Computed values

formula	symmetry	system	method	remark	result	experiment
ordered W0.125Mo0.875Br2Cl	Cm	-	r2SCAN+U+rVV10	-	ρ 4.39 g cm⁻³; E_hull (compound itself excluded from the hull) 38 meV/atom	-
Al2GaTe3	C2/m	-	r2SCAN	-	rigidity modulus 10 GPa; Young modulus 24 GPa	-
Ir5Ru2	R-3m	(0001) surface plane, another cut of the same face	r2SCAN	-	work function φ 5.64 eV	-
cadmoselite (CdSe)	-	-	G0W0 with spin-orbit coupling	-	calculated bandgap 1.71 eV	band gap = 1.8 eV (295 K)
Co6Fe	C2/m	-	revTPSS	-	volume 10.7 Å3/atom	-
BaNb4O11	P6322	-	HSE06	-	calculated lowest direct bandgap 4.36 eV; calculated fundamental gap including spin–orbit effects 4.12 eV; ρ 5.33 g cm⁻³; E_hull (compound itself excluded from the hull) 30 meV/atom	-
Sc11Ga20WO48	F222	-	r2SCAN	-	rigidity modulus 86 GPa; Young modulus 223 GPa	-
rock-salt LaO	Fm-3m	(311) surface	r2SCAN	-	work function φ 2.44 eV	-
MgTe	Fm-3m	(210) surface plane	r2SCAN+rVV10	-	surface energy γ 0.53 J m-2	-
CaIn4Pd	Cmcm	-	r2SCAN+rVV10	-	volume 23.2 Å3/atom	-
In2NiSc2Sn4	Cmmm	(010) surface plane, non-spin-polarized	r2SCAN+rVV10	-	surface energy γ 0.92 J m-2	-
FeLuO4Zn	R3m	-	HSE06	-	calculated lowest direct bandgap 3.17 eV; ρ 7.01 g cm⁻³; E_hull (compound itself excluded from the hull) 28 meV/atom	-
AuIK2	P21/m	-	r2SCAN+rVV10	-	volume 36.4 Å3/atom	-
Lu5Si4	P41212	-	r2SCAN	-	ρ 8.63 g cm⁻³; E_hull (compound itself excluded from the hull) 20 meV/atom; cohesive energy per atom 5.27 eV atom⁻¹; total DOS at the Fermi energy 0.54 per eV per atom	Lu5Si4 (phase not stated): density = 8.658 g/cm³ (X-ray)
Sr2Rh2Sb	C2/c	(11-2) surface	r2SCAN+rVV10	-	surface energy γ 1.04 J m-2	-
Co3ScTi2	P4/mmm	(103) surface plane	r2SCAN	-	surface energy γ 2.20 J m-2	-
HfMo7S16	Cm	-	r2SCAN+D4	-	volume 18.4 Å3/atom	-
Tl2B2Se7	C2/c	-	r2SCAN	-	compression modulus 20 GPa	-
Cs2O6S2	P63mc	-	r2SCAN	-	total magnetic moment per atom 0.00 Bohr magnetons per atom	-
Ba3O9Te2	P63/mmc	tantalum on the tellurium site	the study of a defect (r2SCAN, against HSE06's band edges, with one trapped carrier's self-interaction removed)	-	ΔE_f of the defect at midgap under optimal growth conditions for its formation 0.84 eV; mid-gap defect formation energy minimised over sites and allowed chemical potentials 0.84 eV	-
ScSe2	C2/m	interstitial Se	the study of a defect (r2SCAN, against HSE06's band edges)	-	ΔE_f of the defect at midgap under optimal growth conditions for its formation 1.38 eV; ΔE_f of the interstitial (E_F at mid-gap, μ of the pure element) 1.38 eV	-
FPrSe	P4/nmm	fluorine vacancy	the study of a defect in HSE06 (on r2SCAN+rVV10's structures)	4f levels left out	depth of the defect donor level from the conduction band edge (HSE06 hybrid functional) 0.08 eV; depth of the deepest anion vacancy level from the nearest band edge (HSE06) 0.08 eV	-
NbSTe	R3m	-	r2SCAN+rVV10	-	formation enthalpy -0.88 eV atom⁻¹	-
BHf4N2	C2/m	(001) surface plane, slab: large	RPBE	-	energy of hydrogen adsorption with the revised Perdew–Burke–Ernzerhof (RPBE) functional -1.23 eV; energy of chlorine adsorption with the revised Perdew–Burke–Ernzerhof (RPBE) functional -3.10 eV; RPBE adsorption energy difference E_ads(H) − E_ads(Cl) 1.87 eV	-